First-principles data

Sb-doped layered hexagonal AlN (16.7% of cation sites, layers held flat), stress-free, one quasi-random Al40Sb8N48 cell | r²SCAN+rVV10 | mean Bader charge of Al 2.51 e | mean Bader charge of Sb 1.55 e | mean Bader charge of N -2.35 e
(Al,Nb)-codoped HfO2 in the non-polar Pbcn phase, with Al on 6.25% and Nb on 6.25% of cation sites, stress-free, one quasi-random Hf28Al2Nb2O64 cell | r²SCAN+rVV10 | mean Bader charge of Al 2.60 e | mean Bader charge of Hf 2.74 e | mean Bader charge of Nb 2.90 e | mean Bader charge of O -1.37 e
B-doped layered hexagonal Al0.67Sc0.33N (16.7% of cation sites, layers held flat), clamped to the wurtzite phase's (0001) plane at +3% biaxial strain, one quasi-random Al24Sc16B8N48 cell | r²SCAN+rVV10 | mean Bader charge of Al 2.50 e | mean Bader charge of Sc 1.89 e | mean Bader charge of B 2.23 e | mean Bader charge of N -2.25 e
Ca-Si co-doped wurtzite Al0.67Sc0.33N with 2.08% Ca and 2.08% Si on the cation sites, stress-free, one quasi-random Al30Sc16SiCaN48 cell | r²SCAN+rVV10 | mean Bader charge of Al 2.49 e | mean Bader charge of Sc 1.88 e | mean Bader charge of Ca 1.41 e | mean Bader charge of Si 3.13 e | mean Bader charge of N -2.28 e
wz-Al0.75Sc0.25N with a cation-site La concentration of 16.7%, stress-free, one quasi-random Al28Sc12La8N48 cell | r²SCAN+rVV10 | mean Bader charge of Al 2.48 e | mean Bader charge of La 1.80 e | mean Bader charge of Sc 1.88 e | mean Bader charge of N -2.21 e
oxygen-deficient, aluminum-doped HfO2 in the polar Pca21 structure (compensating vacancies on 1.56% of O sites, dopants on 6.25% of cation sites and filling adjacent cation layers one by one along the c axis), stress-free, Hf30Al2O63 cell | r²SCAN+rVV10 | mean Bader charge of Al 2.58 e | mean Bader charge of Hf 2.73 e | mean Bader charge of O -1.38 e
aluminum-doped ZrO2 in the polar Pca2_1 phase, Al on 6.25% of cation sites with compensating V_O on 1.56% of O sites, (001) film at 0% biaxial strain, one quasi-random Zr30Al2O63 cell | r²SCAN+rVV10 | mean Bader charge of Al 2.59 e | mean Bader charge of Zr 2.69 e | mean Bader charge of O -1.36 e
wurtzite-structure Al0.75Sc0.25N with 6.25% anion-site occupancy by oxygen and 2.08% charge-compensating metal-site vacancies, stress-free, one quasi-random Al35Sc12N45O3 cell | r²SCAN+rVV10 | mean Bader charge of Al 2.50 e | mean Bader charge of Sc 1.90 e | mean Bader charge of N -2.34 e | mean Bader charge of O -1.59 e
layered hexagonal (held flat) AlN with Sc on 33.3% of the cation sites, clamped to the wurtzite phase's (0001) plane at +2% biaxial strain, one quasi-random Al32Sc16N48 cell | r²SCAN+rVV10 | mean Bader charge of Al 2.52 e | mean Bader charge of Sc 1.86 e | mean Bader charge of N -2.30 e
wurtzite Al0.67Sc0.33N with Be on 4.17% of the cation sites and O on 4.17% of the anion sites, stress-free, one quasi-random Al30Sc16Be2N46O2 cell | r²SCAN+rVV10 | mean Bader charge of Al 2.50 e | mean Bader charge of Sc 1.89 e | mean Bader charge of Be 1.73 e | mean Bader charge of N -2.29 e | mean Bader charge of O -1.58 e
wz-AlN with a cation-site Lu concentration of 8.33%, (0001) film at +3% biaxial strain, one quasi-random Al44Lu4N48 cell | r²SCAN+rVV10 | mean Bader charge of Al 2.49 e | mean Bader charge of Lu 1.96 e | mean Bader charge of N -2.45 e
tetragonal (P42/nmc) HfO2 with Al on 12.5% of the cation sites and compensating vacancies on 3.12% of the O sites, with the dopants clustered on neighbouring sites, stress-free, Hf28Al4O62 cell | r²SCAN+rVV10 (remark: the tetragonal cell is distorted, and is tetragonal only on average) | mean Bader charge of Al 2.58 e | mean Bader charge of Hf 2.73 e | mean Bader charge of O -1.40 e